First-principles data

Crystal; Symmetry; Method; Density [g/cm³]; Mean distance to the nearest neighbour [Å]; Lattice constant a [Å]; Lattice constant b [Å]; Lattice constant c [Å]; Β of the conventional cell [°]
In4GaAlAs2P4; Cm; DFT-PBE; 4.514; 2.512; 18.17; 4.145; 8.327; 103.2